Simulation summary

Q: What does PBEsol give for YCuBi2 in #129?
A: The ΔHf is -0.46 eV atom⁻¹.